Calculated properties

When a free-standing (011)-oriented film of polar orthorhombic HfO2 (Pmn21, 2 cation layers thick) (indexing cell: 3.4 × 5.1 × 3.8 Å, surfaces: bare, face naming: by as-cut polarization) is calculated with one-shot HSE06 on r2SCAN+rVV10 orbitals and geometries (remark: not checked against measurements; the film left that phase as it relaxed, and what it became depends on the search), the slab energy in excess of the bulk crystal divided by the total area of both surfaces is 0.950 J m-2 and the ΔE_tot w.r.t. the bulk P21/c phase is 780.0 meV per cation.
When a substrate-free ZrO2 film with a thickness of 8 cation layers, cut parallel to the (011) plane of the polar Pca21 crystal (polar axis c, with 1 × (O added as a peroxide) on each face per 38 Å² cell, faces named by its polarization as cut) is calculated with r2SCAN+rVV10 (remark: not checked against measurements; the film left that phase as it relaxed, and what it became depends on the search), the surface excess energy per unit area relative to the parent crystal and gaseous O2 at 0 K, averaged over both sides is 1.601 J m-2, the relative energy (references: bulk monoclinic P21/c and free O2, 0 K) is 507.4 meV per cation and the vacuum level difference between the polar faces (positive minus negative) is -0.01 eV.
We ran r2SCAN on r2SCAN+rVV10 geometries on a substrate-free Hf0.5Zr0.5O2 film with a thickness of 2 cation layers, cut parallel to the (001) plane of the polar Pca21 crystal (polarization axis c, Hf/Zr/Hf/Zr plane sequence, bare slab, positive and negative faces refer to the as-cut polarization) (remark: not checked against measurements; the film left that phase as it relaxed, and what it became depends on the search) and found that its slab energy in excess of the bulk crystal divided by the total area of both surfaces is 1.380 J m-2, its ΔE_tot w.r.t. the bulk P21/c phase is 1194.1 meV per cation and its vacuum level difference between the polar faces (positive minus negative) is 0.00 eV.